Calculated properties

Formula  System  Method  Remark  Result
short-circuited SrVO$_{3}$/BaTiO$_{3}$/SrVO$_{3}$ (001) capacitor with a tetragonal P4mm film and VO$_{2}$-terminated electrodes  17 cation planes thick, ending in BaO, cubic perovskite SrVO3 strained to fit the film, abrupt single-domain model, at the interface that the polarization points toward  r2SCAN+rVV10  not checked against measurements  areal density of contacts between oxygen in the film and vanadium in the electrode 6.4 per nm²; shortest O(film)–V(electrode) distance 2.02 Å; mean contact distance between the film's oxygen and the electrode's vanadium atoms 2.02 Å; areal density of contacts between barium in the film and oxygen in the electrode 25.4 per nm²; shortest Ba(film)–O(electrode) distance 2.79 Å; mean contact distance between the film's barium and the electrode's oxygen atoms 2.79 Å
short-circuited SrVO$_{3}$/PbZr$_{0.5}$Ti$_{0.5}$O$_{3}$/SrVO$_{3}$ (001) capacitor with a tetragonal P4mm film and VO$_{2}$-terminated electrodes  17 cation planes thick, ending in PbO, ordered alloy, cubic perovskite SrVO3 strained to fit the film, abrupt single-domain model, at the interface that the polarization points away from  r2SCAN+rVV10  not checked against measurements  areal density of contacts between oxygen in the film and vanadium in the electrode 6.3 per nm²; shortest O(film)–V(electrode) distance 1.71 Å; mean contact distance between the film's oxygen and the electrode's vanadium atoms 1.73 Å; areal density of contacts between lead in the film and vanadium in the electrode 25.2 per nm²; shortest Pb(film)–V(electrode) distance 3.49 Å; mean contact distance between the film's lead and the electrode's vanadium atoms 3.50 Å
(001)-oriented polar orthorhombic Hf$_{0.5}$Zr$_{0.5}$O$_{2}$ (space group Pca2_1) between short-circuited vanadium-terminated VN(111) electrodes  8 cation planes thick, ordered alloy, rock-salt VN strained to fit the film, abrupt single-domain model, polarization counted from cubic fluorite, at the interface that the polarization points away from  r2SCAN+rVV10  not checked against measurements  areal density of contacts between oxygen in the film and vanadium in the electrode 22.7 per nm²; shortest O(film)–V(electrode) distance 2.00 Å; mean contact distance between the film's oxygen and the electrode's vanadium atoms 2.17 Å; areal density of contacts between hafnium in the film and vanadium in the electrode 12.6 per nm²; shortest Hf(film)–V(electrode) distance 2.85 Å; mean contact distance between the film's hafnium and the electrode's vanadium atoms 3.41 Å
(001)-oriented ferroelectric PbTiO$_{3}$ film (P4mm) sandwiched between short-circuited VN(001) electrodes  17 cation planes thick, ending in TiO2, rock-salt VN strained to fit the film, abrupt single-domain model, at the interface that the polarization points away from  r2SCAN+rVV10  not checked against measurements; the electrode is strained by up to 5.3%  areal density of contacts between oxygen in the film and vanadium in the electrode 13.3 per nm²; shortest O(film)–V(electrode) distance 2.04 Å; mean contact distance between the film's oxygen and the electrode's vanadium atoms 2.04 Å; areal density of contacts between titanium in the film and nitrogen in the electrode 6.6 per nm²; shortest Ti(film)–N(electrode) distance 2.27 Å; mean contact distance between the film's titanium and the electrode's nitrogen atoms 2.27 Å